DFT results

Within hybrid DFT (HSE06), an As dangling bond (back-bonds to one As, one Ga and one In) near Al2O3 on In0.5Ga0.5As(001) with an As-terminated surface (1.4 Å into the In0.5Ga0.5As from interface 2, the lower As-terminated (001) face of In0.5Ga0.5As against Al2O3, total charge 0, reaction: among the atoms of As-Cl + H2O, a step that breaks As-Cl, Al-O, Al-O and O-H and forms As-O, O-H, O-Al, Al-Cl and Al-O) (remark: one path at one site in one model; an end point may not be fully relaxed; the path dips below its start; not checked against measurements) is found to have an energy of the initial state relative to the neutral passivated site alone and H2O in the gas of -0.47 eV.
three-coordinated Ge defect (2 × Ge, 1 × O neighbors) near the interface of Ge(001) with GeO2 (0.9 Å into the Ge from interface 1, total charge 0, reaction: among the atoms of Ge-Cl + H2O, a step that breaks Ge-Cl and O-H and forms Ge-O, Ge-Cl, Ge-O and O-H) was studied in RPBE (remark: one path at one site in one model; may include a change elsewhere in the stack; not checked against measurements), where its energy of the initial state relative to the neutral passivated site alone and H2O in the gas equals 0.38 eV and its energy of the final state relative to the neutral passivated site alone and H2O in the gas equals 0.20 eV.
a Ge dangling bond (backed by three Ge) near the interface of HfO2 on Ge(001) (0.7 Å into the Ge from interface 2, the lower (001) face of Ge against HfO2, total charge 0, reaction: Ge-H + H2O → Ge-OH + H2) was studied in RPBE (remark: one path at one site in one model; may include a change elsewhere in the stack; not checked against measurements), where its energy of the initial state relative to the neutral passivated site alone and H2O in the gas equals 0.75 eV, its energy of the transition state relative to the neutral passivated site alone and H2O in the gas equals 1.81 eV and its energy of the final state relative to the neutral passivated site alone and H2O in the gas equals 0.02 eV.
a carbon dangling bond (C on a top-layer Si site, with three C neighbors) near the interface between SiO2 and the polar faces of 4H-SiC (model 4) (0.9 Å into the 4H-SiC from interface 1, the Si face, (0001), of 4H-SiC against SiO2, total charge 0, reaction: C-Cl + H2O → C-OH + HCl) was studied in DFT (r2SCAN) (remark: one path at one site in one model; an end point may not be fully relaxed; the path dips below its start; not checked against measurements), where its energy of the initial state relative to the neutral passivated site alone and H2O in the gas equals 0.37 eV.
a near-interface Si dangling bond with two O and one Si back-bonds at SiO2 on Si(110) (1.4 Å into the amorphous SiO2 from interface 1, total charge 0, reaction: Si-F + H2O → Si-OH + HF) was studied in RPBE (remark: one path at one site in one model; not checked against measurements), where its energy of the initial state relative to the neutral passivated site alone and H2O in the gas equals 0.21 eV.